* petzite (Ag3AuTe2): Boltzmann equation in r2SCAN+rVV10 mean relative phonon linewidth at 300 K (BTE, r2SCAN) 26.80 %
* LaInO in P4/nmm, temperature: 300: Boltzmann equation in r2SCAN mean relative phonon linewidth at 300 K (BTE, r2SCAN) 6.65 %, coherence fraction κC/(κP + κC) at 300 K from r2SCAN BTE calculations 4.30 %
* Gd3GaO in Pnma, temperature: 300: Boltzmann equation in r2SCAN mean relative phonon linewidth at 300 K (BTE, r2SCAN) 2.35 %, coherence fraction κC/(κP + κC) at 300 K from r2SCAN BTE calculations 7.75 %
* Na2TiF6 in P321: Boltzmann equation in r2SCAN mean relative phonon linewidth at 300 K (BTE, r2SCAN) 8.06 %
* Tl3AsSe4 in Pnma: Boltzmann equation in r2SCAN mean relative phonon linewidth at 300 K (BTE, r2SCAN) 9.00 %
* monoclinic gadolinium tungstate, temperature: 300: Boltzmann equation in r2SCAN mean relative phonon linewidth at 300 K (BTE, r2SCAN) 2.74 %, coherence fraction κC/(κP + κC) at 300 K from r2SCAN BTE calculations 21.05 %
* Si2Se in Cmcm, temperature: 300, grain: 1: Boltzmann equation in r2SCAN+rVV10 mean relative phonon linewidth at 300 K (BTE, r2SCAN) 0.63 %, coherence fraction κC/(κP + κC) at 300 K from r2SCAN BTE calculations 0.27 %
* LiAg3O4 in P-1, temperature: 300: Boltzmann equation in r2SCAN mean relative phonon linewidth at 300 K (BTE, r2SCAN) 3.51 %, coherence fraction κC/(κP + κC) at 300 K from r2SCAN BTE calculations 5.02 %
* rocksalt yttrium arsenide, temperature: 300, grain: 20: Boltzmann equation in r2SCAN mean relative phonon linewidth at 300 K (BTE, r2SCAN) 0.33 %, coherence fraction κC/(κP + κC) at 300 K from r2SCAN BTE calculations 0.19 %
* KCu2TaSe4 in Ama2: Boltzmann equation in r2SCAN mean relative phonon linewidth at 300 K (BTE, r2SCAN) 13.75 %
* TlBS3 in P21/c: Boltzmann equation in r2SCAN mean relative phonon linewidth at 300 K (BTE, r2SCAN) 8.00 %
* DyCuOSe in P4/nmm: Boltzmann equation in r2SCAN mean relative phonon linewidth at 300 K (BTE, r2SCAN) 12.38 %
* Ba2SiTe4 in P21: Boltzmann equation in r2SCAN mean relative phonon linewidth at 300 K (BTE, r2SCAN) 8.00 %
* Ti5Al2CN2 in R3m, temperature: 300: Boltzmann equation in r2SCAN mean relative phonon linewidth at 300 K (BTE, r2SCAN) 0.40 %, coherence fraction κC/(κP + κC) at 300 K from r2SCAN BTE calculations 0.36 %
* Cu2InS3 in Cc, temperature: 300: Boltzmann equation in r2SCAN mean relative phonon linewidth at 300 K (BTE, r2SCAN) 1.33 %, coherence fraction κC/(κP + κC) at 300 K from r2SCAN BTE calculations 1.07 %
* Rb2LiGaF6 in R-3m: Boltzmann equation in r2SCAN mean relative phonon linewidth at 300 K (BTE, r2SCAN) 8.06 %
* ScTe2 in P-3m1, temperature: 300: Boltzmann equation in r2SCAN+rVV10 mean relative phonon linewidth at 300 K (BTE, r2SCAN) 0.96 %, coherence fraction κC/(κP + κC) at 300 K from r2SCAN BTE calculations 0.50 %
* K2VS2F in P2/m, temperature: 300: Boltzmann equation in r2SCAN mean relative phonon linewidth at 300 K (BTE, r2SCAN) 7.78 %, coherence fraction κC/(κP + κC) at 300 K from r2SCAN BTE calculations 23.44 %
* TaNbO4 in I41/a, temperature: 300: Boltzmann equation in r2SCAN mean relative phonon linewidth at 300 K (BTE, r2SCAN) 3.16 %, coherence fraction κC/(κP + κC) at 300 K from r2SCAN BTE calculations 23.31 %
* HgZrS2 in R-3m, temperature: 300: Boltzmann equation in r2SCAN+rVV10 mean relative phonon linewidth at 300 K (BTE, r2SCAN) 20.91 %
* K4ZnF6 in R-3c: Boltzmann equation in r2SCAN mean relative phonon linewidth at 300 K (BTE, r2SCAN) 6.12 %
* gadolinium aluminate perovskite in Pnma, temperature: 300, grain: 20: Boltzmann equation in r2SCAN mean relative phonon linewidth at 300 K (BTE, r2SCAN) 1.77 %, coherence fraction κC/(κP + κC) at 300 K from r2SCAN BTE calculations 6.56 %
* chalcopyrite cadmium tin arsenide, temperature: 300: Boltzmann equation in r2SCAN mean relative phonon linewidth at 300 K (BTE, r2SCAN) 1.33 %, coherence fraction κC/(κP + κC) at 300 K from r2SCAN BTE calculations 1.43 %